PET-MAD-S 1.6 (machine-learned potential) gives Ba₂ZnIn₃ [Cm, #8] (remark: without LO-TO splitting) a top zone-centre optical mode of 136 cm-1.
EAM (force field) predicts that A15 W (+1% uniaxial strain along [110], other dimensions held) (remark: without LO-TO splitting) has a top zone-centre optical mode of 182 cm-1.
DFT (PBEsol) predicts that NaInSe2 [R3m] (remark: without LO-TO splitting) has a top zone-centre optical mode of 206 cm-1.
BEEF-vdW gives Ti₂Co [I4/mcm, #140] (on the lattice of Zr2Co) (remark: without LO-TO splitting) a top zone-centre optical mode of 198 cm-1.
HSE06 hybrid DFT gives Sr2Ag2PAs [P-6m2] (at 3 GPa) (remark: without LO-TO splitting) a top zone-centre optical mode of 240 cm-1.
SevenNet-0 (machine-learned potential) gives GaSn3C3N [Pm] (remark: without LO-TO splitting) a top zone-centre optical mode of 718 cm-1.
r2SCAN meta-GGA predicts that SrTiIrIn [F4̄3m, #216] (remark: without LO-TO splitting) has a top zone-centre optical mode of 203 cm-1.
optB86b-vdW gives zinc-blende CdSe [F4̄3m, #216] (+1.5% uniaxial strain along [110]) (remark: without LO-TO splitting) a top zone-centre optical mode of 163 cm-1. When unstrained CdSe (zincblende, F-43m) is measured, the zone-centre TO phonon is 169 cm⁻¹ (300 K).
DFT (PBEsol) gives CaMgLa₂ [Pmm2, #25] (remark: without LO-TO splitting) a top zone-centre optical mode of 187 cm-1.
DFT (PBEsol) gives BaTi₂P₂ [I4/mmm, #139] (remark: without LO-TO splitting) a top zone-centre optical mode of 379 cm-1.
r2SCAN meta-GGA predicts that rhombohedral BiFeO₃ (remark: without LO-TO splitting) has a top zone-centre optical mode of 630 cm-1. In experiments on BiFeO3 (R3c), the highest zone-centre phonon is 598.84 cm⁻¹ (R3c, E mode, highest Raman-active mode).
DFT (PBEsol) predicts that full-Heusler HfCo₂Sn (remark: without LO-TO splitting) has a top zone-centre optical mode of 200 cm-1.
HSE06 hybrid DFT gives HfSn2 [Cmcm] (-1.5% biaxial strain in the (001) plane) (remark: without LO-TO splitting) a top zone-centre optical mode of 184 cm-1.
rVV10 predicts that TeSe₂ [C2, #5] (-0.8% uniaxial strain along [010]) (remark: doubtful: it relaxed to a cell whose proportions differ from the given one's by over 8%; without LO-TO splitting) has a top zone-centre optical mode of 166 cm-1.
PET-MAD-S 1.6 (machine-learned potential) predicts that Ta₂MoN₃ [R32, #155] (-1% uniaxial strain along [0001]) (remark: without LO-TO splitting) has a top zone-centre optical mode of 530 cm-1.
PET-OMat-S (machine-learned potential) gives Al₂CO [P4̄m2, #115] (remark: without LO-TO splitting) a top zone-centre optical mode of 786 cm-1.